DFT results

Crystal  Space group  Functional  Remark  top zone-centre optical mode [cm-1]
Ti4NiGaN2  #187  PET-OMat-S (machine-learned potential)  without LO-TO splitting  586